Simulation summary

| Formula | System | Method | Remark | Result |
|---|---|---|---|---|
| amorphous In-Ga-Zn oxide (In:Ga:Zn = 2:1:1) | O atom (bonded to 1 In, 1 Ga and 2 Zn at 1.88 to 2.27 Å), defect-free, quenched sample 5 | r²SCAN | such values missed their lab check; a learned potential made the glass | NQCC C_Q for ¹⁷O 1.90 MHz; EFG asymmetry parameter η 0.45 |
| melt-quenched amorphous InGaZnO4 (quench rate 270 K/ps) | O atom (bonded to 2 In and 1 Ga; 3.56 Å from the defect) at interstitial H (charge -1; as H on metal; nearest metals Zn at 1.6 Å, In at 1.8 Å, Ga at 2.5 Å, Zn at 3.0 Å and In at 3.2 Å) | r²SCAN | such values missed their lab check; a learned potential made the glass; usually not the lowest form at this charge | NQCC C_Q for ¹⁷O 4.14 MHz; EFG asymmetry parameter η 0.71 |
| a-InGaZnO (In:Ga:Zn = 2:3:1) | O atom (bonded to 3 In; 3.34 Å from the defect) at interstitial H (charge -1; as a hydroxyl; nearest metals Zn at 2.4 Å, In at 2.5 Å, In at 2.5 Å, In at 2.6 Å and In at 2.9 Å) | r²SCAN | such values missed their lab check; a learned potential made the glass; metals trap two of the electrons, and in HSE06 such forms are almost never as stable as charge +1; includes a lasting rearrangement of the glass | NQCC C_Q for ¹⁷O -4.18 MHz; EFG asymmetry parameter η 0.55 |
| a-InGaZnO (In:Ga:Zn = 1:3:6) | O atom (bonded to 1 Ga and 2 Zn; to 1 Ga and 3 Zn without the defect; 2.62 Å from the defect) at an O vacancy (charge 0; the missing O was bonded to 1 Ga and 3 Zn; nearest metals Zn at 2.1 Å, Zn at 2.1 Å, Zn at 2.5 Å, Ga at 2.6 Å and Ga at 3.1 Å) | r²SCAN | such values missed their lab check; a learned potential made the glass | NQCC C_Q for ¹⁷O 2.87 MHz; EFG asymmetry parameter η 0.27 |
| amorphous ternary oxide containing indium and zinc in a mole ratio of 1 to 3 | O atom (neighbours Zn at 1.99 Å (which has 4 O), In at 2.06 Å (4 O), In at 2.18 Å (5 O), In at 2.44 Å (5 O); 2.7 Å from the defect) at an O vacancy (charge 0; the missing O was bonded to 2 In and 1 Zn; nearest metals Zn at 1.6 Å, In at 1.9 Å, In at 2.3 Å, Zn at 2.7 Å and Zn at 3.1 Å) | HSE06 on r2SCAN geometries | such values missed their lab check; a learned potential made the glass; it may ionize in a larger cell | NQCC C_Q for ¹⁷O -1.81 MHz; EFG asymmetry parameter η 0.56 |
| a-InGaZnO (In:Ga:Zn = 1:3:2) | O atom (bonded to 4 Zn; 2.43 Å from the defect) at an O vacancy (charge 0; the missing O was bonded to 1 In, 1 Ga and 2 Zn; nearest metals Ga at 1.5 Å, Zn at 1.5 Å, Zn at 2.3 Å, In at 2.7 Å and Ga at 3.4 Å) | HSE06 on r2SCAN geometries | such values missed their lab check; a learned potential made the glass | NQCC C_Q for ¹⁷O 2.91 MHz |
| amorphous In-Ga oxide (In:Ga = 1:1) | O atom (bonded to 1 In and 2 Ga; 3.63 Å from the defect) at interstitial H (charge -1; as a hydroxyl; nearest metals In at 2.7 Å, In at 2.7 Å, Ga at 2.9 Å, In at 3.0 Å and In at 3.0 Å) | HSE06 on r2SCAN geometries | such values missed their lab check; a learned potential made the glass; metals trap two of the electrons, and in HSE06 such forms are almost never as stable as charge +1 | NQCC C_Q for ¹⁷O 6.03 MHz |
| amorphous In-Ga-Zn oxide (In:Ga:Zn = 3:1:1) | O atom (bonded to 2 In and 1 Ga; to 2 In, 1 Ga and 1 Zn without the defect; 2.94 Å from the defect) at an O vacancy holding one H (charge +1; as H on metal; the missing O was bonded to 3 In; nearest metals In at 2.0 Å, In at 2.1 Å, In at 2.2 Å, In at 3.2 Å and Ga at 3.6 Å) | HSE06 on r2SCAN geometries | such values missed their lab check; a learned potential made the glass | NQCC C_Q for ¹⁷O 3.94 MHz |
| amorphous ternary oxide containing gallium and zinc in a mole ratio of 1 to 5 | O atom (bonded to 1 Ga and 3 Zn at 1.91 to 2.12 Å), melt-quench model no. 2, without defects | r²SCAN | such values missed their lab check; a learned potential made the glass | NQCC C_Q for ¹⁷O 2.39 MHz; EFG asymmetry parameter η 0.68 |
| amorphous In-Ga oxide (In:Ga = 1:5) | O atom (bonded to 3 Ga; 2.81 Å from the defect) (the lower in coupling of 2 such) at interstitial H (charge +1; as a hydroxyl; nearest metals Ga at 2.5 Å, Ga at 2.5 Å, Ga at 2.7 Å, Ga at 2.8 Å and Ga at 3.1 Å) | LAK on r2SCAN geometries | such values missed their lab check; a learned potential made the glass | NQCC C_Q for ¹⁷O 5.48 MHz |
| a-InGaZnO (In:Ga:Zn = 10:1:1) | O atom (bonded to 2 In and 1 Ga; 2.92 Å from the defect) at an O vacancy holding one H (charge +1; as H on metal; the missing O was bonded to 3 In; nearest metals In at 1.8 Å, In at 2.2 Å, In at 2.3 Å, In at 3.2 Å and In at 3.6 Å) | r²SCAN | such values missed their lab check; a learned potential made the glass | NQCC C_Q for ¹⁷O 5.02 MHz; EFG asymmetry parameter η 0.59 |
| amorphous ternary oxide containing indium and zinc in a mole ratio of 1 to 1 | O atom (bonded to 2 In and 1 Zn; 3.63 Å from the defect) at an O vacancy holding one H (charge -1; as H on metal; the missing O was bonded to 2 In and 1 Zn; nearest metals In at 1.9 Å, Zn at 2.1 Å, In at 2.2 Å, In at 3.2 Å and Zn at 3.6 Å) | HSE06 on r2SCAN geometries | such values missed their lab check; a learned potential made the glass; the structure isn't a minimum in HSE06; it may ionize in a larger cell; metals trap two of the electrons, and in HSE06 such forms are almost never as stable as charge +1 | NQCC C_Q for ¹⁷O -4.01 MHz |
| amorphous In-Ga-Zn oxide (In:Ga:Zn = 1:2:1) | O atom (bonded to 3 Ga; 2.88 Å from the defect) at an O vacancy (charge +2; the missing O was bonded to 1 In and 2 Ga; nearest metals In at 1.8 Å, Ga at 2.1 Å, Ga at 2.9 Å, Zn at 3.2 Å and Ga at 3.3 Å) | HSE06 on r2SCAN geometries | such values missed their lab check; a learned potential made the glass | NQCC C_Q for ¹⁷O 3.47 MHz |
| amorphous ternary oxide containing gallium and zinc in a mole ratio of 1 to 1 | O atom (bonded to 1 Ga and 3 Zn; 3.61 Å from the defect) at an O vacancy (charge +2; the missing O was bonded to 1 Ga and 2 Zn; nearest metals Ga at 1.8 Å, Zn at 2.1 Å, Zn at 2.2 Å, Ga at 3.2 Å and Zn at 3.5 Å) | LAK on r2SCAN geometries | such values missed their lab check; a learned potential made the glass | NQCC C_Q for ¹⁷O 3.39 MHz |
| a-InGaZnO (In:Ga:Zn = 5:1:6) | O atom (bonded to 2 In and 1 Zn; 2.90 Å from the defect) at interstitial H (charge +1; as a hydroxyl; nearest metals Zn at 2.3 Å, Zn at 2.5 Å, In at 2.5 Å, In at 2.7 Å and In at 2.9 Å) | LAK on r2SCAN geometries | such values missed their lab check; a learned potential made the glass | NQCC C_Q for ¹⁷O 4.71 MHz |
| amorphous In-Ga-Zn oxide (In:Ga:Zn = 5:1:3) | O atom (bonded to 3 In and 1 Zn; 2.50 Å from the defect) at an O vacancy holding two H (charge 0; as two H on metals; the missing O was bonded to 3 In and 1 Ga; nearest metals Ga at 1.9 Å, In at 2.3 Å, In at 2.3 Å, In at 2.4 Å and In at 3.5 Å) | r²SCAN | such values missed their lab check; a learned potential made the glass | NQCC C_Q for ¹⁷O 4.03 MHz; EFG asymmetry parameter η 0.67 |
| amorphous form of In2O3 | O atom (bonded to 4 In at 2.15 to 2.19 Å), melt-quench model no. 1, without defects | r2SCAN with semicore states | such values missed their lab check; a learned potential made the glass | NQCC C_Q for ¹⁷O 2.30 MHz |
| amorphous form of Ga2O3 | O atom (bonded to 3 Ga; 3.38 Å from the defect) at interstitial H (charge +1; as a hydroxyl; nearest metals Ga at 2.5 Å, Ga at 2.6 Å, Ga at 2.9 Å, Ga at 3.0 Å and Ga at 3.3 Å) | r²SCAN | such values missed their lab check; a learned potential made the glass | NQCC C_Q for ¹⁷O 6.12 MHz; EFG asymmetry parameter η 0.67 |
| a-InGaZnO (In:Ga:Zn = 3:1:2) | O atom (bonded to 2 In, 1 Ga and 1 Zn; 2.93 Å from the defect) at an O vacancy holding one H (charge +1; as H on metal; the missing O was bonded to 3 In; nearest metals In at 2.1 Å, In at 2.2 Å, In at 2.6 Å, Zn at 3.3 Å and Zn at 3.5 Å) | r²SCAN | such values missed their lab check; a learned potential made the glass | NQCC C_Q for ¹⁷O -1.93 MHz; EFG asymmetry parameter η 0.74 |
| a-InGaZnO (In:Ga:Zn = 1:1:4) | O atom (bonded to 2 In and 2 Zn; 3.17 Å from the defect) at an O vacancy holding one H (charge +1; as H on metal; the missing O was bonded to 1 In and 2 Zn; nearest metals Zn at 1.8 Å, In at 2.0 Å, Zn at 3.0 Å, Zn at 3.1 Å and Ga at 3.1 Å) | HSE06 on r2SCAN geometries | such values missed their lab check; a learned potential made the glass | NQCC C_Q for ¹⁷O 2.51 MHz |
| amorphous In-Ga-Zn oxide (In:Ga:Zn = 4:1:1) | O atom (neighbours Zn at 1.94 Å (which has 4 O), In at 2.09 Å (6 O), In at 2.11 Å (5 O); 2.63 Å from the defect) at interstitial H (charge -1; as H on metal; nearest metals In at 1.8 Å, In at 2.1 Å, Zn at 2.2 Å, Zn at 2.8 Å and Ga at 3.0 Å) | HSE06 on r2SCAN geometries | such values missed their lab check; a learned potential made the glass; the structure isn't a minimum in HSE06; usually not the lowest form at this charge | NQCC C_Q for ¹⁷O 3.97 MHz; EFG asymmetry parameter η 0.63 |
| amorphous In-Ga-Zn oxide (In:Ga:Zn = 1:1:2) | O atom (bonded to 1 In and 2 Ga; 3.34 Å from the defect) at an O vacancy holding one H (charge -1; as H on metal; the missing O was bonded to 1 In, 1 Ga and 2 Zn; nearest metals Zn at 1.9 Å, Zn at 1.9 Å, In at 2.5 Å, Ga at 2.9 Å and In at 3.4 Å) | LAK on r2SCAN geometries | such values missed their lab check; a learned potential made the glass; it may ionize in a larger cell; metals trap two of the electrons, and in HSE06 such forms are almost never as stable as charge +1; includes a lasting rearrangement of the glass | NQCC C_Q for ¹⁷O 3.89 MHz |
| amorphous ternary oxide containing indium and zinc in a mole ratio of 1 to 2 | O atom (bonded to 4 Zn; to 2 In and 3 Zn without the defect; 3.81 Å from the defect) at an O vacancy (charge +2; the missing O was bonded to 4 In; nearest metals In at 2.1 Å, In at 2.2 Å, In at 2.4 Å, In at 2.8 Å and Zn at 3.0 Å) | LAK on r2SCAN geometries | such values missed their lab check; a learned potential made the glass; includes a lasting rearrangement of the glass; the sign means little, as η is near 1 | NQCC C_Q for ¹⁷O -2.43 MHz |
| amorphous ternary oxide containing indium and zinc in a mole ratio of 5 to 1 | O atom (bonded to 3 In and 1 Zn; 3.16 Å from the defect) at interstitial H (charge -1; as H on metal; nearest metals In at 1.9 Å, In at 2.3 Å, Zn at 2.6 Å, Zn at 2.9 Å and In at 3.2 Å) | HSE06 on r2SCAN geometries | such values missed their lab check; a learned potential made the glass; usually not the lowest form at this charge | NQCC C_Q for ¹⁷O 1.59 MHz |